{"compound": "gaseous SiCl3(hmds)⁻", "system": "doublet, anion of: (bis(trimethylsilyl)amino)trichlorosilane", "method": "ωB97X-D3(BJ)", "largest Cl-Si-N angle (at the central atom) [degrees]": 109}